{"compound": "Na2LiAlF6", "space_group": "R-3, No. 148", "method": "DD-r²SCANH", "minimum direct energy gap less the fundamental gap with the dielectric-dependent hybrid DD-r²SCANH [eV]": 0.00}
{"compound": "HgHfCl6", "space_group": "R-3, No. 148", "method": "r²SCAN+rVV10", "total magnetic moment per atom [μB per atom]": 0.00}
{"compound": "Ca3Mn2N2F4", "space_group": "Immm, No. 71", "method": "r2SCAN", "formation energy from the elements [eV atom⁻¹]": -2.64}
{"compound": "FeScIrO6", "space_group": "P312", "method": "r²SCAN+U", "density ρ [g/cm3]": 6.43, "energy above the convex hull of competing phases [meV/atom]": 51}
{"compound": "Fe2BrF5", "space_group": "P4/mmm, No. 123", "method": "r2SCAN", "mean atomic volume [A^3/atom]": 16.4}
{"compound": "strontium ferrate(IV)", "space_group": "C2/m, No. 12", "method": "r²SCAN+U", "mean atomic volume [A^3/atom]": 12.1}
{"compound": "Sc2NiB6", "space_group": "Cmmm, No. 65", "method": "PBE", "mean atomic volume [A^3/atom]": 9.2}
{"compound": "ZrNi3", "space_group": "P63/mmc", "method": "r2SCAN", "formation energy from the elements [eV atom⁻¹]": -0.42}
{"compound": "MgTiVB6", "space_group": "P-6m2", "method": "PBE", "formation energy from the elements [eV atom⁻¹]": -0.61}
{"compound": "zincblende lithium bromide", "method": "an optimally tuned hybrid (PBE-based, with a spin-orbit correction)", "calculated energy difference ΔE_g between the smallest direct and fundamental band gaps using the optimally tuned (OT) hybrid [eV]": 0.00}
{"compound": "CuMnF4", "space_group": "P-1", "method": "r²SCAN+U", "mean atomic volume [A^3/atom]": 12.2}
{"compound": "Cs2Ag2BeP2", "space_group": "C2/m, No. 12", "method": "HSE06", "calculated band gap [eV]": 2.61}
{"compound": "MnTlAs", "space_group": "P4/nmm, No. 129", "method": "r2SCAN", "density ρ [g/cm3]": 7.54, "energy above the convex hull of competing phases [meV/atom]": -11, "cohesion energy [eV atom⁻¹]": 3.04, "total DOS at the Fermi energy [per eV per atom]": 0.06}
{"compound": "NaMnFeO4", "space_group": "Cmc21, No. 36", "method": "r²SCAN+U", "total magnetic moment per atom [μB per atom]": 0.00}
{"compound": "ZrNi4As2", "space_group": "P42/mnm, No. 136", "method": "r2SCAN", "largest site-resolved magnetic moment [μB]": 0.13, "net magnetization [T]": 0.07, "unsigned degree of spin polarisation at E_F [%]": 9, "E(lowest non-FM order) − E(FM) [meV per magnetic atom]": 1}
{"compound": "NaMgBi", "space_group": "Cmc21, No. 36", "method": "r2SCAN", "formation energy from the elements [eV atom⁻¹]": -0.49}
{"compound": "Li2SiF6", "space_group": "P312", "method": "PBE0", "calculated band gap [eV]": 11.55}
{"compound": "KBiFe2O5", "space_group": "P2/c", "method": "r²SCAN+U", "density ρ [g/cm3]": 5.38, "energy above the convex hull of competing phases [meV/atom]": -14}
{"compound": "Pd3Sn7Sb2", "space_group": "P3m1", "system": "no spin", "method": "r2SCAN", "compression modulus [GPa]": 72}
{"compound": "K3Mn2F7", "space_group": "I4/mmm, No. 139", "method": "r2SCAN", "calculated band gap [eV]": 3.20}
{"compound": "LiHfPtIn", "space_group": "F-43m", "method": "rev-vdW-DF2", "mean atomic volume [A^3/atom]": 16.9}
{"compound": "Al3Cr5O12", "space_group": "R3, No. 146", "method": "r²SCAN+U", "compression modulus [GPa]": 242}
{"compound": "MnV5O6", "space_group": "Pmm2, No. 25", "method": "r²SCAN+U", "total magnetic moment per atom [μB per atom]": 0.00}
{"compound": "BaRu2Sb2", "space_group": "I4/mmm, No. 139", "method": "PBE", "total magnetic moment per atom [μB per atom]": 0.00}
{"compound": "sulfur(II) bromide", "space_group": "I-42d, No. 122", "method": "rev-vdW-DF2", "calculated smallest direct band-gap energy E_g,dir [eV]": 1.46}
{"compound": "CaO2", "space_group": "Pna21", "method": "r2SCAN", "total magnetic moment per atom [μB per atom]": 0.00}
{"compound": "caesium silver bismuth iodide double perovskite", "method": "r²SCAN+rVV10", "mean atomic volume [A^3/atom]": 43.4}
{"compound": "LaEuIn4", "space_group": "P63/mmc, No. 194", "method": "r2SCAN", "rigidity modulus [GPa]": 27, "elastic modulus (E) [GPa]": 66}
{"compound": "Cu3Mn4ZrO12", "space_group": "Im-3", "method": "r2SCAN", "density ρ [g/cm3]": 6.08, "energy above the convex hull of competing phases [meV/atom]": 59, "cohesion energy [eV atom⁻¹]": 5.09, "total DOS at the Fermi energy [per eV per atom]": 0.21}
{"compound": "CaMn2Sb2", "space_group": "P4mm, No. 99", "method": "r2SCAN", "mean atomic volume [A^3/atom]": 28.5}
{"compound": "ThTe3", "space_group": "P21/m", "method": "vdW-DF-cx", "formation energy from the elements [eV atom⁻¹]": -0.94}
{"compound": "yttrium oxide chloride", "space_group": "R-3m, No. 166", "method": "HSE06", "calculated band gap [eV]": 5.78}